First-principles data

CdI2-type VTe₂, -3% (0001) biaxial strain by HSE12s -> magnetic moment per atom 0.6 μ_B/atom
Pb₅Hg₂S₆Se (Imm2) by AM05 (remark: doubtful: it includes the strain energy of another functional's geometry) -> formation enthalpy -0.2 eV per atom
rocksalt InN, strained +2.25% in shear between [110] and [001] by HSE -> mean nearest-neighbor separation 2.319 Å, minimum first-shell distance around N 2.319 Å, longest N–X distance (X = first-shell neighbor) 2.319 Å
MnCu₂Al (Fm3̄m), fixed MnNi₂Al cell by r²SCAN (remark: without LO-TO splitting) -> ω_max(Γ) 324 cm⁻¹
Ga₂AlP₂As (I4̄m2), -2.25% (001) biaxial strain by r2SCAN-L -> mean atomic volume 21 Å³/atom
CoPd₅ (P6̄2m), +0.75% (101̄0) biaxial strain by MS-B86bl -> density of states within about 0.2 eV of the Fermi energy 1.310 states/eV per atom, spin polarisation of the electronic states near the Fermi level -74.70 %, highest spin moment of any atom 2.329 μ_B
ferroelectric LiNbO₃, -0.5% (112̄0) biaxial strain by evGW@r2SCAN -> computed band gap Eg 6.0 eV [experimental value: unstrained LiNbO3 (trigonal, R3c): band gap = 4.2 eV (single crystal)]
LiYAuTl (F4̄3m) by HSE (remark: doubtful: the gap is so narrow that the bands may be crossed or inverted) -> computed band gap Eg 0.1 eV
LaSbS₂F₂ (Pmn2₁), +2.25% (001) biaxial strain by LDA -> E(ε) − E(0) 6.306 meV per atom, ⟨σ∥⟩ (tension positive) 2.572 GPa
HfWTi₂C₄ (Pmmm) by PET-OMat-S (machine-learned potential) -> B0 270 GPa
AlGaTe₅ (I4̄) by vdW-DF-C09 -> formation enthalpy -0.3 eV per atom
Ba₃PCl₃ (Pm3̄m) by PET-OMat-S (machine-learned potential) -> Hill-averaged shear modulus GH 18.58 GPa, Hill Young's modulus EH 45.97 GPa, elastic tensor component C11 70.03 GPa, elastic tensor component C12 8.66 GPa, elastic tensor component C44 13.12 GPa, Poisson's ratio νH in the Hill approximation 0.237
wurtzite BeSe, -1.5% (112̄0) biaxial strain by GFN1-xTB (tight binding) -> mean atomic volume 17 Å³/atom
ordered Sc₀.₄Al₀.₆N (Imm2) by r2SCAN+rVV10 -> formation enthalpy -1.7 eV per atom
Te (Pm3̄m), at 4.5 GPa by GGA-PBEsol -> density of states within about 0.2 eV of the Fermi energy 0.515 states/eV per atom, average vF 16.65 10⁵ m/s, polarization-averaged intraband plasma energy 11.40 eV, orientation-averaged ρλ product 6.316 10⁻¹⁶ Ω m²
VNb₃C₂P₂ (P3m1) by GGA-PBEsol (remark: without LO-TO splitting) -> ω_max(Γ) 636 cm⁻¹
InGa2BP4 (R3m) by HISS -> computed band gap Eg 1.3 eV
cubic CaHfF₆ by LDA -> mean atomic volume 18 Å³/atom
In₄SnS₃ (I4/mmm), fixed In₄GeS₃ cell by HSE -> lowest Γ-point phonon frequency excluding acoustic modes (imaginary reported as negative) 25.68 cm⁻¹
Ti₂ZnAl (P4/mmm) by rMS-RPBEl -> formation enthalpy -0.3 eV per atom
Hf₂SnS₃Se₃ (P3m1), -1.5% (0001) biaxial strain by vdW-DF-C09 -> mean atomic volume 22 Å³/atom
SrPt₄In (F4̄3m) by rSCAN -> density of states within about 0.2 eV of the Fermi energy 0.328 states/eV per atom
WRuN₂ (P3m1) by GGA-PBEsol -> orientation-averaged ρλ product 9.689 10⁻¹⁶ Ω m², (ρλ)_ab 9.910 10⁻¹⁶ Ω m², ρλ product along [001] 9.277 10⁻¹⁶ Ω m², Poisson's ratio νH in the Hill approximation 0.367, vL (polycrystal) 5.909 km/s, transverse sound velocity vt of the polycrystalline aggregate 2.712 km/s
MgSnO₃ (Cmcm) by r²SCAN -> average electronic part of the relative permittivity 3.800, directionally averaged long-wavelength refractive index 1.950